DFT results

[r2SCAN+U] zinc iron oxide Zn2Fe7O12 in I4_1/amd, tetragonal: magnetic moment per atom = 1.24 μ_B/atom